Simulation summary

Pt-Ir-Al compound PtIr3Al4 (Im-3m, #229) by LDA => DOS within ~0.2 eV of EF 0.538 states/eV per atom